According to r²SCAN, V_P near the interface of an Al2O3 layer on the In-terminated InP(001) surface (4.9 Å into the InP from interface 2, the lower cation-terminated (001) face of InP against Al2O3, at a site bonded to 4 In) (remark: one site in one model; one charge is only metastable; the same calculation in HSE06 missed its lab check) has an E(+2/+1) − EV, with EV of InP of -0.32 eV.